- AlZn2O2N (Cmc21, #36), Co_Zn, in equilibrium with the phases into which the crystal would decompose: r2SCAN with HSE06 band edges (remark: further charges may be stable) midgap formation energy 1.76 eV
- θ-Al2O3 (C2/m), Ga on Al's site next to a vacancy of O: HSE06 metastable (1+/0) thermodynamic transition level above the valence band edge 2.50 eV, metastable (1+/0) thermodynamic transition level below the conduction band edge 4.07 eV